Computed values

1. trigonal CaCd2ZnO4 in P3m1: SevenNet-l3i5 (machine-learned potential) (remark: without LO-TO splitting) highest-frequency Γ mode without LO–TO splitting 501 1/cm
2. tetragonal LaIrGe3 in I4mm, pressure: 2 GPa: DFT-r2SCAN (remark: without LO-TO splitting) highest-frequency Γ mode without LO–TO splitting 258 1/cm